Calculated properties

intermetallic Sc5CoGa4 [P4/mmm, No. 123], -1% biaxial strain in the (001) plane; DFT-PBEsol (remark: doubtful); energy difference ΔE with respect to the unstrained lattice 0.818 meV atom⁻¹
barium platinum nitride (BaPtN) [P4_2/mmc, No. 131], +6.75% shear strain between [100] and [001]; PET-OMAD-S (machine-learned potential); energy difference ΔE with respect to the unstrained lattice 7.938 meV atom⁻¹; τ_shear 1.872 GPa
intermetallic Mo4WAl [C2/m, No. 12], -2% biaxial strain in the (001) plane; EAM (force field); energy difference ΔE with respect to the unstrained lattice 15.36 meV atom⁻¹; mean in-plane normal stress in the tension-positive convention -7.763 GPa
HT-GePtTi [Pnma, No. 62], -1.5% biaxial strain in the (001) plane; PET-OMat-S (machine-learned potential); energy difference ΔE with respect to the unstrained lattice 6.017 meV atom⁻¹; mean in-plane normal stress in the tension-positive convention -4.129 GPa
tantalum vanadium carbide (Ta3VC4) [Pm-3m, No. 221], +1.6% uniaxial strain along [001]; PET-OMat-S (machine-learned potential); energy difference ΔE with respect to the unstrained lattice 4.607 meV atom⁻¹; longitudinal stress in uniaxial tension (+) or compression (−) 8.375 GPa
Al5As5InSb [Cm, No. 8], +0.8% uniaxial strain along [010]; DFT-PBEsol; energy difference ΔE with respect to the unstrained lattice 0.446 meV atom⁻¹; longitudinal stress in uniaxial tension (+) or compression (−) 0.732 GPa
intermetallic Hf2CrMn3 [R-3m, No. 166], +2.4% biaxial strain in the (10-10) plane; DFT-PBEsol (remark: doubtful); energy difference ΔE with respect to the unstrained lattice 13.56 meV atom⁻¹
Mg2N4SiSn [I-4, No. 82], -3% biaxial strain in the (001) plane; DFT-PBEsol; energy difference ΔE with respect to the unstrained lattice 11.08 meV atom⁻¹; mean in-plane normal stress in the tension-positive convention -5.099 GPa
high tridymite (O2Si), +0.75% shear strain between [11-20] and [0001]; SevenNet-l3i5 (machine-learned potential); energy difference ΔE with respect to the unstrained lattice 0.138 meV atom⁻¹; τ_shear 0.340 GPa
CN3Ti2Zr2 [R3m, No. 160], +2.4% uniaxial strain along [0001]; CHGNet 0.3.0 (machine-learned potential); energy difference ΔE with respect to the unstrained lattice 3.082 meV atom⁻¹; longitudinal stress in uniaxial tension (+) or compression (−) 3.778 GPa
indium gallium aluminum nitride (InGa4AlN6) [P3, No. 143], -1.5% uniaxial strain along [0001]; GFN1-xTB (tight binding); energy difference ΔE with respect to the unstrained lattice 1.529 meV atom⁻¹; longitudinal stress in uniaxial tension (+) or compression (−) -2.488 GPa
scandium oxide (Sc3O) [P6_322, No. 182], +0.5% biaxial strain in the (0001) plane; PET-OMAD-S (machine-learned potential); energy difference ΔE with respect to the unstrained lattice 0.467 meV atom⁻¹; mean in-plane normal stress in the tension-positive convention 0.869 GPa
scandium sulfide (Sc2S3) [Fddd, No. 70], +2.4% biaxial strain in the (001) plane, other dimensions held; SevenNet-l3i5 (machine-learned potential); energy difference ΔE with respect to the unstrained lattice 9.198 meV atom⁻¹; mean in-plane normal stress in the tension-positive convention 2.703 GPa
Ge2SeSn2Te3 [Cm, No. 8], +4.5% shear strain between [010] and [001]; PET-OMAD-S (machine-learned potential); energy difference ΔE with respect to the unstrained lattice 4.365 meV atom⁻¹; τ_shear 1.050 GPa
AlGa4NP4 [R3m, No. 160], -3% biaxial strain in the (0001) plane; DFT-r2SCAN; energy difference ΔE with respect to the unstrained lattice 24.05 meV atom⁻¹; mean in-plane normal stress in the tension-positive convention -7.377 GPa
mercury zinc sulfide (Hg3Zn2S5) [R3m, No. 160], +1% biaxial strain in the (11-20) plane; DFT-r2SCAN; energy difference ΔE with respect to the unstrained lattice 1.476 meV atom⁻¹; mean in-plane normal stress in the tension-positive convention 1.059 GPa